crystal; space group; case; theory; remark; substitution energy [eV]
platinum (Pt); I4/mmm, tetragonal; substitutional Rh impurity, site fraction 1/32; r2SCAN+SOC; doubtful: it includes the strain energy of another functional's geometry; 0.08
PtRh2S4; I4_1/amd, tetragonal; Bi dopant on a S site, site fraction 1/16; DFT (r2SCAN); -; 1.29
SrTi2Nb2O6; Cmmm; Cl substituting for O (3-fold site), 1 in 18; SevenNet-l3i5 (machine-learned potential); -; 2.36
BaAg2SnSe3Te; P1, triclinic; Fe dopant on a Sn site, site fraction 1/4; hybrid DFT (HSE06); doubtful: it includes the strain energy of another functional's geometry; 0.65
magnesium orthosilicate (Mg2SiO4); P-3m1, trigonal; Pd dopant on a Si site, site fraction 1/6; DFT (PBEsol); -; 9.29
Sb2Se2Te; R3m, rhombohedral; As dopant on a Sb site (next to 3 Se and 3 Te), site fraction 1/14; SCAN; doubtful: it includes the strain energy of another functional's geometry; 0.32
TaIr2Cu; I4/mmm, tetragonal; Ru dopant on an Ir site, site fraction 1/16; r2SCAN+D3(BJ)-ATM; -; 0.88
A15 Mo3Ir; -; Ga dopant on an Ir site, site fraction 1/8; vdW-DF; doubtful: it includes the strain energy of another functional's geometry; 0.06
V7Pd; I4/mmm, tetragonal; Ni dopant on a Pd site, site fraction 1/4; DFT (PBEsol); -; 0.26
SnGe5; P-4m2; Al substituting for Ge (site 3 of 6), 1 in 20; PET-OMAD-S (machine-learned potential); -; 0.21
PbSnS2; R-3m; Al substituting for Sn, 1 in 7; DFT (r2SCAN); -; -0.56
FeGe2; I4/mcm; Mo substituting for Ge, 1 in 16; DFT (PBEsol); -; 0.97